First-principles data

Within DFT-PBEsol, a neutral vacancy on the S sublattice (6-fold site) in AgCrS$_2$ (R3m) (cell size N$_{atoms}$ = 28) is found to have a calculated largest gap near E$_F$ of 0.499 eV and a calculated energy gap between occupied and unoccupied states of 0.499 eV. Within PBE+D3(BJ), a two-dimensional (2D) nanosheet of Al$_6$SSe$_3$Te$_2$ (remark: doubtful: it includes the strain energy of another functional's geometry) is found to have an alloy formation energy referenced to the corresponding Al$_2$TeSe and Al$_2$SSe sheets of -10.94 meV atom⁻¹. the (100) AlAs$_2$Ga$_2$Sb surface (I$\bar{4}$m2) (slab thickness = 8.2 Å) was studied in DFT-r2SCAN, where its average nearest-neighbour interatomic distance equals 2.475 angstrom, its vertical distance between the film's topmost and bottommost nuclei equals 6.767 angstrom and its shortest interatomic distance equals 2.420 angstrom. A two-dimensional (2D) nanosheet of Se$_2$SnZn (R3m) (thickness 1 layer) was studied in PBEsol+D3, where its calculated lowest direct bandgap equals 1.373 eV. CsHgS$_3$Y (Cmcm) was studied in MS2 (remark: doubtful: it includes the strain energy of another functional's geometry), where its formation energy from the elements equals -1.46 eV per atom. Al substituting for Si (site 2 of 2) in GeSi5N8 (I-4) (1 in 20) was studied in DFT-r2SCAN, where its length of lattice vector a equals 6.500 angstrom, its lattice parameter c equals 6.559 angstrom, its mean dopant–neighbour distance over the 4 closest atoms equals 1.873 angstrom and its volume change per atom equals 0.738 %. ordered Sn$_{0.5}$Si$_{0.5}$O$_2$ (Pmmm) was studied in DFT-r2SCAN, where its Hill shear modulus equals 124.9 GPa, its Young's modulus (Voigt–Reuss–Hill average) equals 320.5 GPa, its VRH Poisson's ratio equals 0.283, its polycrystalline longitudinal sound velocity equals 8.444 km s⁻¹, its v$_t$ (polycrystal) equals 4.646 km s⁻¹ and its Debye temperature (elastic) equals 713.7 K. The (11-20) surface of In2Ga2AlAs5 (R3m) (8.4 Å film) was studied in DFT-PBE, where its specific surface energy equals 0.47 J/m^2. AlGaNiRu (P4mm) was studied in PET-OMat-S (machine-learned potential), where its incompressibility equals 169 GPa. AgZn$_7$ (P$\bar{6}$m2) was studied in vdW-DF-C09, where its density of states within about 0.4 eV of the Fermi energy equals 0.178 states/eV per atom. Within DFT-PBE, the (110) CsCl-type AlNi surface (slab thickness = 10.0 Å) (remark: doubtful: it includes the strain energy of another functional's geometry) is found to have a specific surface energy of 1.48 J/m^2. A neutral vacancy on the O sublattice (next to 2 Ni and 1 Sb) in schafarzikite-type NiO$_4$Sb$_2$ (cell size N$_{atoms}$ = 28) was studied in DFT-PBEsol (remark: not the ground state; doubtful: the moment doesn't fit the electron count, so bands are partly filled on this k-mesh), where its net spin magnetic moment per cell equals 7.72 Bohr magnetons and its largest local magnetic moment (spin contribution) equals 1.509 Bohr magnetons.